Computed values

Q: What does optB88-vdW//rev-vdW-DF2 give for cyclo[C(CH2)CHCHCHCH]* → cyclo[C(CH2)CCHCHCH]* + H* on Al/Sc-terminated Al3Sc(111) (remark: the same calculation in rev-vdW-DF2 missed its lab check)?
A: The transition-state energy relative to the adsorbed reactant is 1.56 eV and the ETS relative to the gas-phase reactant is -0.88 eV.

Q: What does r2SCAN+rVV10//rev-vdW-DF2 give for the reaction cyclo[C(CCH3)CCHCHCH]* → cyclo[C(CCH2)CCHCHCH]* + H* on Si-terminated NiSi2(111) (remark: the same calculation in rev-vdW-DF2 missed its lab check)?
A: The transition-state energy relative to the adsorbed reactant is 1.22 eV.

Task: estimate the optB88-vdW//rev-vdW-DF2 result for the reaction cyclo[CH(SiH3)CHCHCHCH]* → (Cp)* + SiH3* on Si-terminated tetragonal MoSi2(112) (remark: the same calculation in rev-vdW-DF2 missed its lab check; a much lower path may exist).
Answer: transition-state energy relative to the adsorbed reactant 1.51 eV and ETS relative to the gas-phase reactant -0.24 eV

Task: estimate the optB88-vdW//rev-vdW-DF2 result for decomposition of surface-bound cyclo[CH(SiI3)CHCHCHCH] to surface cyclopentadienyl and surface SiI3 on NiSi(111) terminated by both Ni and Si (remark: the same calculation in rev-vdW-DF2 missed its lab check).
Answer: transition-state energy relative to the adsorbed reactant 0.64 eV and ETS relative to the gas-phase reactant -1.50 eV